First-principles data

[the relaxation of a second structure type (r2SCAN)] Rb1 Sc1 Se2 [R-3m]: theoretical functional's gap in the chalcopyrite form = 3.02 eV